1. SrInSn2 (P4/mmm): DFT-r2SCAN Vzz(Sr) -3.09 ×10²¹ V/m², EFG asymmetry (Sr) 0.00, size of the Sr NMR quadrupolar coupling CQ 22.8 MHz, highest zero-field quadrupole resonance frequency of the Sr nuclei 3.80 MHz, Vzz(In) -3.26 ×10²¹ V/m², EFG asymmetry (In) 0.00
2. LiP4N7 (Pmn21): DFT-r2SCAN Vzz(Li) 0.182 ×10²¹ V/m², EFG asymmetry (Li) 0.18, size of the Li NMR quadrupolar coupling CQ 0.176 MHz, highest zero-field quadrupole resonance frequency of the Li nuclei 0.089 MHz
3. CeZnTl (P63/mmc): DFT-r2SCAN Vzz(Zn) 5.73 ×10²¹ V/m², EFG asymmetry (Zn) 0.03, size of the Zn NMR quadrupolar coupling CQ 16.9 MHz, highest zero-field quadrupole resonance frequency of the Zn nuclei 5.07 MHz, Vzz(Tl) 10.9 ×10²¹ V/m², EFG asymmetry (Tl) 0.06
4. NbW3Mo6 (P21/m): DFT-r2SCAN Vzz(Nb) 0.85 ×10²¹ V/m², EFG asymmetry (Nb) 0.10, size of the Nb NMR quadrupolar coupling CQ 6.56 MHz, highest zero-field quadrupole resonance frequency of the Nb nuclei 1.09 MHz
5. Ti3FeCu2Al3 (P-62m): DFT-r2SCAN Vzz(Ti) -1.85 ×10²¹ V/m², EFG asymmetry (Ti) 0.96, size of the Ti NMR quadrupolar coupling CQ 11.1 MHz, highest zero-field quadrupole resonance frequency of the Ti nuclei 2.14 MHz, Vzz(Fe) 4.93 ×10²¹ V/m², EFG asymmetry (Fe) 0.00
6. FeTe2O5 (Pna21): r²SCAN+U Vzz(Fe) 19.3 ×10²¹ V/m², EFG asymmetry (Fe) 0.55
7. LaSc2Ga4 (Immm): DFT-r2SCAN Vzz(La) -5.84 ×10²¹ V/m², EFG asymmetry (La) 0.39, size of the La NMR quadrupolar coupling CQ 29.1 MHz, highest zero-field quadrupole resonance frequency of the La nuclei 6.13 MHz, Vzz(Sc) -1.67 ×10²¹ V/m², EFG asymmetry (Sc) 0.07
8. Na2CaS3 (P-1): DFT-r2SCAN Vzz(Ca) -1.42 ×10²¹ V/m², EFG asymmetry (Ca) 0.65, size of the Ca NMR quadrupolar coupling CQ 1.40 MHz, highest zero-field quadrupole resonance frequency of the Ca nuclei 0.287 MHz
9. Ba2Rh2Sn (C2/c): DFT-r2SCAN Vzz(Ba) -13.4 ×10²¹ V/m², EFG asymmetry (Ba) 0.88, size of the Ba NMR quadrupolar coupling CQ 76.4 MHz, highest zero-field quadrupole resonance frequency of the Ba nuclei 42.8 MHz, Vzz(Rh) -3.44 ×10²¹ V/m², EFG asymmetry (Rh) 0.71
10. Au3Sn2Si (C2/c): DFT-r2SCAN Vzz(Sn) -13.2 ×10²¹ V/m², EFG asymmetry (Sn) 0.19, Vzz(Si) -4.12 ×10²¹ V/m², EFG asymmetry (Si) 0.46
11. SrTa3Se6 (P63/mcm): r²SCAN+rVV10 Vzz(Sr) -6.32 ×10²¹ V/m², EFG asymmetry (Sr) 0.00, size of the Sr NMR quadrupolar coupling CQ 46.6 MHz, highest zero-field quadrupole resonance frequency of the Sr nuclei 7.77 MHz, Vzz(Se) -3.36 ×10²¹ V/m², EFG asymmetry (Se) 0.48
12. Cs2NaZrBr6 (Fm-3m): r²SCAN+rVV10 Vzz(Br) 12.9 ×10²¹ V/m², EFG asymmetry (Br) 0.45, size of the Br NMR quadrupolar coupling CQ 96.1 MHz, highest zero-field quadrupole resonance frequency of the Br nuclei 49.6 MHz
13. C7H10NO5P (P-1): r²SCAN+rVV10 Vzz(P) 3.93 ×10²¹ V/m², EFG asymmetry (P) 0.21, Vzz(N) 3.17 ×10²¹ V/m², EFG asymmetry (N) 0.24, size of the N NMR quadrupolar coupling CQ 1.57 MHz, highest zero-field quadrupole resonance frequency of the N nuclei 1.27 MHz
14. MnZn6 (R-3m): DFT-r2SCAN Vzz(Mn) -1.80 ×10²¹ V/m², EFG asymmetry (Mn) 0.00, size of the Mn NMR quadrupolar coupling CQ 14.4 MHz, highest zero-field quadrupole resonance frequency of the Mn nuclei 4.32 MHz
15. Pb2Pd(SeO3)2Cl2 (P21/c): DFT-r2SCAN Vzz(Pb) 12.5 ×10²¹ V/m², EFG asymmetry (Pb) 0.37, Vzz(Se) -35.0 ×10²¹ V/m², EFG asymmetry (Se) 0.11, Vzz(Cl) 14.7 ×10²¹ V/m², EFG asymmetry (Cl) 0.10
16. Ca3Cu2V3O12 (I41/acd): r²SCAN+U Vzz(Cu) 12.1 ×10²¹ V/m², EFG asymmetry (Cu) 0.82, size of the Cu NMR quadrupolar coupling CQ 64.5 MHz, highest zero-field quadrupole resonance frequency of the Cu nuclei 35.7 MHz
17. MgPt4Ga2Al (R-3m): DFT-r2SCAN Vzz(Mg) -0.06 ×10²¹ V/m², EFG asymmetry (Mg) 0.00, size of the Mg NMR quadrupolar coupling CQ 0.271 MHz, highest zero-field quadrupole resonance frequency of the Mg nuclei 0.081 MHz, Vzz(Ga) 7.52 ×10²¹ V/m², EFG asymmetry (Ga) 0.00
18. ThH2Br2 (R-3m): r²SCAN+rVV10 Vzz(Th) 33.3 ×10²¹ V/m², EFG asymmetry (Th) 0.00, size of the Th NMR quadrupolar coupling CQ 2506 MHz, highest zero-field quadrupole resonance frequency of the Th nuclei 752 MHz, Vzz(H) -0.54 ×10²¹ V/m², EFG asymmetry (H) 0.00
19. CsAg2IBr2 (P21/m): r²SCAN+rVV10 Vzz(Cs) 3.32 ×10²¹ V/m², EFG asymmetry (Cs) 0.56, size of the Cs NMR quadrupolar coupling CQ 0.276 MHz, highest zero-field quadrupole resonance frequency of the Cs nuclei 0.057 MHz, Vzz(Ag) 3.44 ×10²¹ V/m², EFG asymmetry (Ag) 0.64
20. Rb2TlTaS4 (I-4): r²SCAN+rVV10 Vzz(S) -1.30 ×10²¹ V/m², EFG asymmetry (S) 0.97, size of the S NMR quadrupolar coupling CQ 2.19 MHz, highest zero-field quadrupole resonance frequency of the S nuclei 1.26 MHz
21. K2MnSe2 (Ibam): r²SCAN+rVV10 Vzz(K) -1.02 ×10²¹ V/m², EFG asymmetry (K) 0.00, size of the K NMR quadrupolar coupling CQ 1.49 MHz, highest zero-field quadrupole resonance frequency of the K nuclei 0.745 MHz, Vzz(Mn) -1.35 ×10²¹ V/m², EFG asymmetry (Mn) 0.15
22. La2Cu15Zn2 (R-3m): DFT-r2SCAN Vzz(La) 4.88 ×10²¹ V/m², EFG asymmetry (La) 0.00, size of the La NMR quadrupolar coupling CQ 24.3 MHz, highest zero-field quadrupole resonance frequency of the La nuclei 5.21 MHz, Vzz(Zn) 1.82 ×10²¹ V/m², EFG asymmetry (Zn) 0.00
23. Ca2Pt3ZnAl4 (P-4m2): DFT-r2SCAN Vzz(Ca) 1.62 ×10²¹ V/m², EFG asymmetry (Ca) 0.14, size of the Ca NMR quadrupolar coupling CQ 1.59 MHz, highest zero-field quadrupole resonance frequency of the Ca nuclei 0.341 MHz, Vzz(Zn) 0.35 ×10²¹ V/m², EFG asymmetry (Zn) 0.00
24. Nb2Ni3S8 (Pbam): DFT-r2SCAN Vzz(Nb) -6.89 ×10²¹ V/m², EFG asymmetry (Nb) 0.42, size of the Nb NMR quadrupolar coupling CQ 53.3 MHz, highest zero-field quadrupole resonance frequency of the Nb nuclei 8.75 MHz